Calculated properties

Within LAK on r²SCAN geometries, C-doped GaAs (F-43m, 6.9×10²⁰ cm⁻³, 3.12% of As sites substituted) (periodically doped with neutral impurities, r2SCAN cell parameters from before doping, excluding SOC) (remark: not checked against measurements) is found to have a Fermi level below the valence band edge (undoped host with as many holes in rigid bands) of 0.222 eV and a density of states at the Fermi level (undoped host with as many holes in rigid bands) of 4.9e+21 per eV per cm³.